First-principles data

Task: estimate the RPBE result for O diffusion along the Σ9 (111)/(-1-15)[1-10] asymmetric tilt grain boundary in fcc Cu (remark: the same calculation in r2SCAN missed its lab check).
Answer: total activation energy for diffusion along [1$\bar{1}$0] 0.20 eV, total activation energy for diffusion along [11$\bar{2}$] 1.28 eV, activation energy difference relative to bulk diffusion, along the easiest direction -0.27 eV and Q$_{gb}$ − Q$_{v}$ + E$_{seg}$ (minimum over directions, E$_{seg}$ < 0 for segregation) -0.99 eV

Task: estimate the GGA-PBEsol result for O diffusion along the coherent interface of W(001) with TiN(001) (lattices matched 1:1 by surface cells, in-plane rotation 0°, TiN lattice strained to fit by 5.9% and 5.9%) (remark: the same calculation in r2SCAN missed its lab check; an idealized interface).
Answer: total activation energy for diffusion along [010] 0.41 eV, total activation energy for diffusion along [$\bar{1}$00] 0.41 eV, activation energy difference relative to bulk diffusion, along the easiest direction 0.21 eV and Q$_{gb}$ − Q$_{v}$ + E$_{seg}$ (minimum over directions, E$_{seg}$ < 0 for segregation) -1.34 eV

Task: estimate the r²SCAN result for diffusion of O along the Σ11 (113)[1$\bar{1}$0] symmetric tilt GB in fcc Au (remark: this method missed its lab check).
Answer: total activation energy for diffusion along [1$\bar{1}$0] 0.50 eV, total activation energy for diffusion along [33$\bar{2}$] 0.62 eV, activation energy difference relative to bulk diffusion, along the easiest direction -0.07 eV and Q$_{gb}$ − Q$_{v}$ + E$_{seg}$ (minimum over directions, E$_{seg}$ < 0 for segregation) -0.39 eV

Q: What does r²SCAN give for Ir diffusing along the (10$\bar{1}$2)[1$\bar{2}$10] STGB of hcp Ru (remark: this method missed its lab check)?
A: The total activation energy for diffusion along [1$\bar{2}$10] is 3.81 eV, the total activation energy for diffusion along [10$\bar{1}$$\bar{1}$] is 4.25 eV, the activation energy difference relative to bulk diffusion, along the easiest direction is -1.59 eV and the Q$_{gb}$ − Q$_{v}$ + E$_{seg}$ (minimum over directions, E$_{seg}$ < 0 for segregation) is -1.55 eV.

Task: estimate the RPBE result for diffusion of Pd along the fcc Rh Σ5 (210)[001] symmetric tilt GB (remark: the same calculation in r2SCAN missed its lab check).
Answer: total activation energy for diffusion along [001] 2.20 eV, total activation energy for diffusion along [1$\bar{2}$0] 2.39 eV, activation energy difference relative to bulk diffusion, along the easiest direction -1.11 eV and Q$_{gb}$ − Q$_{v}$ + E$_{seg}$ (minimum over directions, E$_{seg}$ < 0 for segregation) -1.51 eV

Q: What does GGA-PBEsol give for F diffusion along the Σ9 (114)[1-10] symmetric tilt grain boundary in fcc Ir (remark: the same calculation in r2SCAN missed its lab check)?
A: The total activation energy for diffusion along [1$\bar{1}$0] is 0.84 eV, the total activation energy for diffusion along [22$\bar{1}$] is 3.53 eV, the activation energy difference relative to bulk diffusion, along the easiest direction is -2.43 eV and the Q$_{gb}$ − Q$_{v}$ + E$_{seg}$ (minimum over directions, E$_{seg}$ < 0 for segregation) is -4.00 eV.

Task: estimate the GGA-PBEsol result for intergranular diffusion of fluorine along the Σ5(210)[001] symmetrical tilt boundary of bcc molybdenum (remark: the same calculation in r2SCAN missed its lab check).
Answer: total activation energy for diffusion along [001] 0.53 eV, total activation energy for diffusion along [1$\bar{2}$0] 1.79 eV, activation energy difference relative to bulk diffusion, along the easiest direction -0.12 eV and Q$_{gb}$ − Q$_{v}$ + E$_{seg}$ (minimum over directions, E$_{seg}$ < 0 for segregation) -2.64 eV